First-principles data

| compound | symmetry | method | remark | result | lab value |
|---|---|---|---|---|---|
| SrNiGeH | P4/nmm | DFT (PBEsol) | - | electrical resistivity at 300 K 56 μΩ-cm | - |
| Li2Mg2HgCd5 | R-3m, rhombohedral | r2SCAN, for the best-conducting or the mean polarisation | - | energy of the first plasmon for the polarisation of highest conductivity or averaged over polarisations 8.75 eV | - |
| HgInBSe4 | I-4 | DFT (r2SCAN) | - | V/N 26 A^3/atom | - |
| Ca3Ga2Si4 | P-62m, hexagonal | DFT (r2SCAN) | - | ρ 3.27 g/cm³; energy relative to the most stable decomposition products 33 meV atom⁻¹; cohesive energy per atom 3.87 eV atom⁻¹; density of states at the Fermi level 0.35 per eV per atom | - |
| NdNi4In | F-43m, cubic | DFT (r2SCAN) | - | enthalpy of formation -0.3 eV atom⁻¹ | - |
| Cs2CaSiO4 | P21/m, monoclinic | DD-r2SCANH with spin-orbit coupling | - | offset of the lowest direct gap above the band gap computed with DD-r²SCANH 0.00 eV | - |
| Li8ThO6 | R-3, rhombohedral | DFT (r2SCAN) | - | ρ 4.18 g/cm³; energy relative to the most stable decomposition products 59 meV atom⁻¹; cohesive energy per atom 4.74 eV atom⁻¹ | - |
| molybdenum difluoride dioxide (MoO2F2) | R3, rhombohedral | DFT (r2SCAN) | - | V/N 17 A^3/atom | - |
| CsNaPdP2 | Cmcm | r2SCAN+rVV10 | without LO-TO splitting | highest optical phonon frequency at Γ 500 cm-1 | - |
| Cs14Zr7AsF39 | P3, trigonal | DFT (r2SCAN) | - | ρ 4.36 g/cm³; energy relative to the most stable decomposition products 22 meV atom⁻¹; cohesive energy per atom 4.98 eV atom⁻¹ | - |
| Hf2Hg | I4/mmm | DFT (PBEsol) | - | electrical resistivity due to phonon scattering at room temperature along the least resistive direction 50.73 μΩ-cm; electrical resistivity anisotropy ratio (max/min) 1.24; phonon-limited electrical resistivity at 77 K from the Ziman formula 11.66 μΩ-cm; relative temperature coefficient of the electron-phonon resistivity, d(ln ρ)/dT, at room temperature 0.343 % per K; electron mean free time in the Drude model at room temperature 5.3 fs; plasma frequency (PBEsol) 4.14 eV | - |
| Zr2O2TeS | P4mm | DFT (r2SCAN) | - | enthalpy of formation -2.5 eV atom⁻¹ | - |
| Ti7C3O5 | P3m1, trigonal | r2SCAN+rVV10, from the Fermi surface | - | average plasma frequency 3.51 eV | - |
| LiV3N4 | Cmmm, orthorhombic | DFT (r2SCAN) | - | enthalpy of formation -1.2 eV atom⁻¹ | - |
| Cs2MoSe4 | Pnma, orthorhombic | r2SCAN+rVV10 | - | static relative permittivity 7 | - |
| BaIr | P63/mmc | DFT (PBEsol) | - | V/N 29 A^3/atom | - |
| GaGeSe | P-3m1, trigonal | HSE06 with spin-orbit coupling | - | computed band-gap energy 1.0 eV | - |
| VMn2B4 | Immm, orthorhombic | DFT (r2SCAN) | - | V/N 8 A^3/atom | - |
| ZrNi4Be8 | I4/mmm, tetragonal | PBE, from the Fermi surface | - | average plasma frequency 4.76 eV | - |
| CaMgCd | Amm2, orthorhombic | DFT (r2SCAN) | - | net spin moment 0.0 μ_B/atom | - |
| NaCoAs | P4/nmm, tetragonal | DFT (r2SCAN) | the magnetic order is undecided | net spin moment 0.0 μ_B/atom | - |
| orthorhombic SrCuO2 | - | rev-vdW-DF2 | - | ρ 5.30 g/cm³; energy relative to the most stable decomposition products 10 meV atom⁻¹; density of states at the Fermi level 0.18 per eV per atom | density 5.32 g/cm³ (single crystal, X-ray density) |
| LuAuTe2 | P-421m | r2SCAN+rVV10 | - | ρ 9.60 g/cm³; energy relative to the most stable decomposition products 63 meV atom⁻¹; cohesive energy per atom 4.28 eV atom⁻¹ | - |
| Cd5(BO3)3Br | Cm, monoclinic | DFT (LDA) | - | enthalpy of formation -1.8 eV atom⁻¹ | - |